Computed values

Al(acac) adsorbed on Al/Sc-terminated Al3Sc(111), acac: acetylacetonate; RPBE//rev-vdW-DF2 (remark: the same calculation in rev-vdW-DF2 missed its lab check); ΔEf [Al(s), CH4(g), H2O(g), H2(g) reference] 4.70 eV
a-In-Zn-O (In:Zn = 1:3) containing an O_i defect, at a site where it rests at charge 0 as a peroxide ion, with O bonded to Zn at 1.95 Å, In at 2.21 Å, and O bonded to Zn at 1.95 Å, Zn at 2.06 Å, Fermi level at the conduction band minimum, against ½O2; HSE06 (remark: a learned potential made the glass; not checked against measurements, and a related check on crystals missed; one site in one model); ΔEf (charge 0) 0.56 eV
nitrogen incorporated in place of oxygen in an amorphous Ga-Zn-O network (Ga-to-Zn ratio of 5 to 1), relative to half a molecule each of N2 and O2, electron chemical potential at the CBM, O site originally bonded to Ga at 1.84, 1.92 and 1.96 Å; r2SCAN (remark: a learned potential made the glass; not checked against measurements, and a related check on crystals missed; a single hole may be bound too weakly; one site in one model); ΔEf (charge 0) 4.64 eV
CH2OH on the mixed nitrogen/titanium-terminated TiN (100) surface; optB88-vdW//rev-vdW-DF2 (remark: the same calculation in rev-vdW-DF2 missed its lab check); formation energy w.r.t. CH4(g) + H2O(g) + H2(g) 1.06 eV
CHCHCHCCCHO on the (110) surface of molybdenum; RPBE//rev-vdW-DF2 (remark: the same calculation in rev-vdW-DF2 missed its lab check); formation energy w.r.t. CH4(g) + H2O(g) + H2(g) 6.70 eV
Rh(CH3C(O)CC(CH3)O)(acac) adsorbed on Al/Rh-terminated RhAl(110), acac: acetylacetonate; r2SCAN+rVV10//rev-vdW-DF2 (remark: the same calculation in rev-vdW-DF2 missed its lab check); ΔEf [Rh(s), CH4(g), H2O(g), H2(g) reference] 10.46 eV
O-site N dopant in amorphous InGaZnO (In/Ga/Zn = 2/1/3), on O site, pre-defect bond distances to Zn/In/In = 1.89/2.05/2.12 Å, EC − EF = 0, w.r.t. ½N2 and ½O2; HSE06 (remark: a learned potential made the glass; not checked against measurements, and a related check on crystals missed; a single hole may be bound too weakly; one site in one model); ΔEf (charge 0) 4.62 eV
CH2C(O)CHC(CH2)O adsorbed on Ru(0001) with a precoverage of 3.9 CO nm⁻², slab cell with a surface area of 1.02 nm²; RPBE//rev-vdW-DF2 (remark: the same calculation in rev-vdW-DF2 missed its lab check on clean surfaces); formation energy w.r.t. CH4(g) + H2O(g) + H2(g) 7.22 eV; change in adsorption energy relative to the clean surface (positive = weaker binding) 0.89 eV
Ta(CH3CH(CH2)CH3)Cl4(ads) on Al3Ta(110) (Al termination); r2SCAN+rVV10//rev-vdW-DF2 (remark: the same calculation in rev-vdW-DF2 missed its lab check); ΔEf [Ta(s), CH4(g), HCl(g), H2(g) reference] -2.65 eV
MoI2 bound to the (001) face of β-Mo2N terminated by both molybdenum and nitrogen; rev-vdW-DF2 (remark: this method missed its lab check; the program warned about an electronic state); formation energy, ΔE_form, using solid Mo, HI gas and H2 gas as references -3.08 eV
molecular N2 interstitial defect in low-density a-InGaZnO4 (5.24 g/cc), void-adjacent site, q = 0 geometry: N2 molecule, no metal bond on one N, d(N–Zn) = 2.41 Å for the other, EF = E_CBM, referenced to gas-phase N2; HSE06 (remark: a learned potential made the glass; not checked against measurements; without dispersion; one site in one model); ΔEf (charge 0) 0.05 eV
CHCHCCHCHC on the (0001) surface of cobalt; RPBE//rev-vdW-DF2 (remark: the same calculation in rev-vdW-DF2 missed its lab check); formation energy (reference species: CH4(g), H2(g)) 8.91 eV
surface-bound AlCl3I on aluminum-terminated θ-CuAl2(001); rev-vdW-DF2 (remark: this method missed its lab check; some starts fell apart, so it may be short-lived); ΔEf [Al(s), HCl(g), HI(g), H2(g) reference] -6.38 eV
SiOC(CH3)(CHC(CH3)(O)) adsorbed on Cu(111); rev-vdW-DF2 (remark: this method missed its lab check; some starts fell apart, so it may be short-lived); formation energy referenced to gas-phase CH4, H2O, SiH4 and H2 4.76 eV
H_i near the interface of Al0.25Ga0.75N grown pseudomorphically on GaN(0001), 2.7 Å into the GaN from interface 1, the Ga face, (0001), of GaN against Al0.25Ga0.75N, bonded to 1 N at charge +1, bonded to 3 Ga at charge -1, Fermi level at the VBM of GaN, against H2 molecules; HSE06 (remark: one site in one model; not checked against measurements); ΔEf, charge state 0 3.02 eV; ΔEf, charge state -1 5.03 eV
RhH(PF3) on Si-terminated RhSi(011) (MnP prototype, axes b < a < c); rev-vdW-DF2 (remark: this method missed its lab check); ΔEf [Rh(s), HF(g), PH3(g), H2(g) reference] -3.03 eV
Ru(tmm) adsorbed on Ru/Si-terminated CsCl-type RuSi(110), tmm: trimethylenemethane; r2SCAN+rVV10//rev-vdW-DF2 (remark: the same calculation in rev-vdW-DF2 missed its lab check); formation energy, ΔE_form, using solid Ru, CH4 gas and H2 gas as references 4.80 eV
atomic O adsorbed on Si-terminated tetragonal MoSi2(112) precovered with 14.5 O per nm², slab cell with a surface area of 1.24 nm²; r2SCAN+rVV10//rev-vdW-DF2 (remark: the same calculation in rev-vdW-DF2 missed its lab check on clean surfaces; the surface itself rearranges; the layer has a lower arrangement that the search missed; may include a further rebuilding of the surface); formation energy (reference species: H2O(g), H2(g)) -0.91 eV; change in adsorption energy relative to the clean surface (positive = weaker binding) -0.01 eV
IrAl(110) slab with Al/Ir termination carrying adsorbed Al(CH3CH(CH2)CH3)(CH2CHCH2); RPBE//rev-vdW-DF2 (remark: the same calculation in rev-vdW-DF2 missed its lab check); formation energy, ΔE_form, using solid Al, CH4 gas and H2 gas as references 5.28 eV
SiHCl2 on the (111) surface of nickel; RPBE//rev-vdW-DF2 (remark: the same calculation in rev-vdW-DF2 missed its lab check; some starts fell apart, so it may be short-lived); formation energy w.r.t. HCl(g) + SiH4(g) + H2(g) -1.73 eV
interstitial N2 in a-InGaZnO with In:Ga:Zn = 3:2:1, void-adjacent site, q = 0 geometry: N2 molecule, no metal bond on one N, d(N–In) = 2.49 Å for the other, EF = E_CBM, referenced to gas-phase N2; HSE06 (relaxed in HSE06) (remark: a learned potential made the glass; not checked against measurements; without dispersion; one site in one model); ΔEf (charge 0) 1.95 eV
fluorine incorporated in place of oxygen in an amorphous In-Zn-O network (In-to-Zn ratio of 1 to 5), fourfold oxygen site, bonds before substitution 1.96, 1.98 and 2.00 Å to Zn and 2.23 Å to In, εF at the CBM, ½F2 and ½O2 as references; HSE06 (remark: a learned potential made the glass; not checked against measurements; one site in one model; in a larger cell the conduction band may take its electrons); ΔEf (charge -1) 1.23 eV
N2 as a molecular interstitial in an amorphous oxide with cation composition In:Ga = 1:2, at the edge of a void, where it stays intact as N2 at net charge 0, neither N attached to a metal, electron chemical potential at the CBM, N2 gas reservoir; HSE06 (relaxed in HSE06) (remark: a learned potential made the glass; not checked against measurements; without dispersion; one site in one model); ΔEf (charge 0) 1.53 eV
O-site N dopant in amorphous InGaZnO (In/Ga/Zn = 2/1/1), mean across sites, EF at CBM, reservoirs ½N2 and ½O2; HSE06 (remark: a learned potential made the glass; not checked against measurements, and a related check on crystals missed); ΔEf (charge +1) 5.46 eV; ΔEf (charge -1) 3.96 eV
Cl on O's site in amorphous In-Ga-Zn oxide (In:Ga:Zn = 1:1:4), at an O site originally bonded to Zn at 1.94 Å, Zn at 1.99 Å, Zn at 2.01 Å, Zn at 2.02 Å, Fermi level at the conduction band minimum, against ½Cl2 and ½O2; r2SCAN (remark: a learned potential made the glass; not checked against measurements; one site in one model; may include the glass's own relaxation); ΔEf (charge +1) 0.49 eV
IrF adsorbed on Ir(211) with a precoverage of 7.3 CO nm⁻², slab cell with a surface area of 1.09 nm²; optB88-vdW//rev-vdW-DF2 (remark: the same calculation in rev-vdW-DF2 missed its lab check on clean surfaces; the layer rearranges into a higher form than its reference, and a lower one may exist; the layer has a lower arrangement that the search missed); formation energy, ΔE_form, using solid Ir, HF gas and H2 gas as references 0.14 eV; change in adsorption energy relative to the clean surface (positive = weaker binding) 0.45 eV
N2 as a molecular interstitial in an amorphous oxide with cation composition Ga:Zn = 1:2, at the edge of a void, where it stays intact as N2 at net charge 0, neither N attached to a metal, electron chemical potential at the CBM, N2 gas reservoir; r2SCAN (remark: a learned potential made the glass; not checked against measurements; without dispersion; one site in one model); ΔEf (charge 0) -0.01 eV
an O vacancy holding one H in amorphous In-Ga-Zn oxide (In:Ga:Zn = 1:3:2), mean over 3 sites with 2 In + 1 Ga + 1 Zn around the site, Fermi level at the conduction band minimum, against ½O2 and ½H2; HSE06 (remark: a learned potential made the glass; not checked against measurements; some of its traps are shallow in r2SCAN, and may ionise in a larger cell); ΔEf (charge -1) 4.17 eV
SiCl2CH3 adspecies on the Si termination of NbSi2(10-12); rev-vdW-DF2 (remark: this method missed its lab check); formation energy referenced to gas-phase CH4, SiH4, HCl and H2 -2.28 eV
hydrogen interstitial close to the amorphous HfO2/amorphous In2O3 interface, amorphous HfO2 layer, 3.0 Å away from interface 2, bonded to 1 oxygen when the charge is +1 and to 3 hafnium when it is -1, Fermi level at the top of the valence band of amorphous In2O3, with respect to H2 molecules; HSE06 (remark: one site in one model; not checked against measurements); ΔEf, charge state +1 -2.73 eV
atomic Hf adsorbed on Hf/N-terminated HfN(100); r2SCAN+rVV10//rev-vdW-DF2 (remark: the same calculation in rev-vdW-DF2 missed its lab check; the program warned about an electronic state); formation energy referenced to solid Hf 2.28 eV
AlH/γ-TiAl(110) (Al-terminated); RPBE//rev-vdW-DF2 (remark: the same calculation in rev-vdW-DF2 missed its lab check); formation energy from bulk Al and gaseous H2 -0.36 eV